## FeTaTe3 in P21/m, neutral Fe vacancy, Fe-rich
r2SCAN+rVV10 results
E$_{form}$: 0.5 eV

## BiCuPtS$_3$ in #19, Cu$_{\mathrm{Pt}}$ center
r2SCAN with HSE06 band edges results
remark: further charges may be stable
number of unpaired electrons (q = 0): 1
number of unpaired electrons (q = -1): 0.00

## BaMgAsF in P4/nmm, Nd on Ba's site, in the growth that favours it most
r2SCAN with HSE06 band edges results
remark: further charges may be stable
defect formation energy of the +1 charge state for E$_F$ at the valence band edge: -0.85 eV
defect formation energy of the 0 charge state for E$_F$ at the valence band edge: 1.11 eV

## monoclinic HfO$_2$, Ti$_{\mathrm{Hf}}$–Ba$_{\mathrm{Hf}}$
r²SCAN results
E(d = 4.54 Å) − E(nearest pair) for q = -2 (lowest found): 0.75 eV